DFT results

compound	space group	system	theory	remark	electron work function [eV]
strontium palladium manganese germanide (SrPdMnGe2)	I-4m2	(1 0 0)-oriented surface, slab thickness = 8.5 Å	HSE	-	3.86
Zr-Ga compound Zr2Ga	P6_3/mmc	(10-10)-oriented surface, slab thickness = 12.5 Å	HSE12s	-	3.73
Rh-Pt-Sn compound RhPt2Sn4	R-3m	(10-11)-oriented surface, slab thickness = 7.2 Å	HSE	-	4.25
Ca-Mg-Au compound CaMgAu2	R-3m	(11-20)-oriented surface, slab thickness = 7.0 Å	DFT-LDA	-	3.40
Mn-Pd-Al compound MnPd4Al5	P4/mmm	(1 1 0)-oriented surface, slab thickness = 6.4 Å	GGA-PBEsol	-	4.79
BaPt2Ga2	-	(100) film, about 9 Å thick	GGA-PBEsol	-	3.47
Hf2VS4Te2	-	sheet	HSE	doubtful	6.17
Mg3RhCu2	-	(110) film, about 9 Å thick	HSE	-	3.91
ordered Mg0.8Zn0.2Cu (1 1 0) surface	P4/mmm	slab thickness = 6.5 Å	HSEsol	-	4.08
W-Ir-Al compound WIr2Al	P4/mmm	(1 1 0)-oriented surface, slab thickness = 10.0 Å	HSE12s+SOC	-	4.80
Ta11Nb	Cmmm	(010) surface, 7.0 Å film	rev-vdW-DF2	-	5.13
Pd-Au-In compound PdAu4In	-	(100)-oriented film, approximately 9 Å thick, indexed in the unit cell of the ordered structure	MGGAC	-	4.89
iridium telluride (IrTe5)	C2/m	(0 1 0)-oriented surface, slab thickness = 8.1 Å	r2SCAN+SOC	-	4.91
Ta-Sn compound TaSn2	P6_422	(0001)-oriented surface, slab thickness = 14.8 Å	r2SCAN-L	-	4.24
NiRu2GeSi2 (1 1 0) surface	P4/mmm	slab thickness = 8.4 Å	vdW-DF2	-	4.76
VMoAs4	Cm	(010) surface, 8.2 Å film	r2SCAN+SOC	-	4.70
nickel zinc silicide (Ni8ZnSi2)	Immm	(0 1 0)-oriented surface, slab thickness = 9.3 Å	GGA-PBEsol	-	5.04
CuYBC (1 0 0) surface	P4/nmm	slab thickness = 3.5 Å	r²SCAN	-	3.47
YZrZn2	Fm-3m	(110) surface, 7.2 Å film	BEEF-vdW	-	3.85
Sc5NO5 (1 0 0) surface	C2/m	slab thickness = 14.0 Å	DFT-LDA	-	2.67
Ca-Ir-In compound Ca2Ir2In	-	(100)-oriented film, ca. 10 Å thick, in the ordered crystal's own setting, outermost Ca sites occupied by Sr	HSE	-	2.49
Fe-Co compound Fe6Co	-	(11-20)-oriented film, ~10 Å thick ({321} of the parent cubic lattice)	GGA-PBEsol	-	4.45
Pt-Cu-Zn compound PtCuZn3	C2/c	(0 0 1)-oriented surface, slab thickness = 8.7 Å	r²SCAN	-	4.77
Mg-Rh-Ga compound Mg3RhGa2	Immm	(0 1 0)-oriented surface, slab thickness = 8.8 Å	r²SCAN	-	4.20
AgInTiS3	-	(010) film, about 8 Å thick (on the ordered crystal's own axes)	DFT-LDA	doubtful	4.68
magnesium platinum gallium germanide (Mg4Pt2GaGe)	-	(11-20)-oriented film, approximately 11 Å thick, indexed in the unit cell of the ordered structure	r²SCAN	-	4.26
chromium titanium zirconium nitride (CrTi2ZrN4)	R3m	(11-20)-oriented surface, slab thickness = 6.1 Å	BLYP	-	2.70
tantalum molybdenum sulfide (TaMo4S10)	Cm	2D slab, 1 ML	rev-vdW-DF2	-	5.89
Zr2VN2	C2/m	(110) surface, 8.2 Å film	BEEF-vdW	-	3.12
Y-Rh-Zn compound Y2Rh2Zn	Immm	(0 1 0)-oriented surface, slab thickness = 5.8 Å	GGA-PBEsol	-	3.64
Pt-Ni-Ag-Al compound Pt2NiAgAl6	P3m1	(11-20)-oriented surface, slab thickness = 8.4 Å	r²SCAN	-	4.79
Mg-Zr-Pd compound MgZrPd2	-	(110)-oriented film, approximately 9 Å thick, with Sn on the outermost Mg sites	r²SCAN	-	4.22